Simulation summary

| Formula | Symmetry | Method | Calculated energy band gap [eV] |
|---|---|---|---|
| W₂InCuO₈ | C2/c, monoclinic | hybrid DFT (HSE06) | 2.13 |
| ordered SiTe₁.₅S₀.₅ | Cm, monoclinic | DFT (LDA) | 0.27 |